{"formula": "famatinite-type Cu3AsSe4", "case": "under uniaxial strain of -1.5% in the [001] direction", "xc": "DFT-PBEsol", "mean atomic volume [Å3/atom]": 21.0}
{"formula": "AlGaN2", "sg": "P3m1", "xc": "PET-MAD-S 1.6 (machine-learned potential)", "bulk elastic modulus [GPa]": 195}
{"formula": "tetragonal SiGe2C", "sg": "P-4m2", "case": "under uniaxial strain of +1% in the [100] direction", "xc": "DFT-PBEsol", "remark": "without LO-TO splitting", "ω_max(Γ) [1/cm]": 572}
{"formula": "trigonal ordered Mg0.5Cd0.5S", "sg": "P3m1", "xc": "DFT-PBEsol", "lattice constant a [Å]": 4.076, "lattice parameter c [Å]": 6.578, "theoretical density [g/cc]": 3.523, "average nearest-neighbour interatomic distance [Å]": 2.469}
{"formula": "hexagonal GaAl2N3", "sg": "P6_3mc", "xc": "MACE-MPA-0+D3(BJ) (machine-learned potential)", "mean atomic volume [Å3/atom]": 10.8}
{"formula": "tetragonal CrNbO4", "sg": "I-4m2", "xc": "DFT-PBE", "magnetization M [μ_B/atom]": 0.50}
{"formula": "Zr3SSe5", "case": "ultrathin sheet, in the unit cell of Pt3SSe5", "xc": "DFT (LDA)", "remark": "doubtful", "electron affinity χ [eV]": 5.46}
{"formula": "tetragonal Co9PtNi2", "sg": "P4/mmm", "case": "+4.5% (001) biaxial strain", "xc": "EAM (force field)", "mean atomic volume [Å3/atom]": 11.5}
{"formula": "rhombohedral ordered AlP0.5As0.5", "sg": "R3m", "case": "+2.4% biaxial (0001) strain at constant perpendicular cell length", "xc": "HSE06@PBE", "calculated energy band gap [eV]": 2.14}
{"formula": "orthorhombic MoAl", "sg": "Cmmm", "case": "uniaxial [100] strain of +4.5%, laterally clamped", "xc": "PET-OMat-S (machine-learned potential)", "remark": "without LO-TO splitting", "ω_max(Γ) [1/cm]": 323}
{"formula": "rhombohedral CoZnO3", "sg": "R-3", "case": "under uniaxial strain of +0.5% in the [0001] direction", "xc": "DFT-PBEsol", "magnetization M [μ_B/atom]": 0.20}
{"formula": "tetragonal PbTi2SnO6", "sg": "P4/mmm", "xc": "DFT-PBEsol", "remark": "doubtful", "conduction-band effective mass [m_0]": 0.64}